Simulation summary

formula & case & theory & remark & increase in potential energy at t = 65 fs [eV] & increase in potential energy at t = 85.4 fs [eV] & increase in potential energy at t = 139.3 fs [eV] & increase in potential energy at t = 223.3 fs [eV] & increase in potential energy at t = 301.3 fs [eV] & increase in potential energy at t = 367.3 fs [eV] \\
\hline
Br-Si(100)(2×1) with one Si-Br bond on each dimer atom & one impact of a neutral 25 eV Xe atom, normal incidence, impact parameter 0.93 Å to Br (2.1 Å above the top) and 0.70 Å to Si (at the top), slab at 0 K, depths below the host's highest atom, negative above it & r2SCAN molecular dynamics & one trajectory, not a mean & 3.95 & 4.39 & 12.06 & 15.55 & 14.76 & 13.58 \\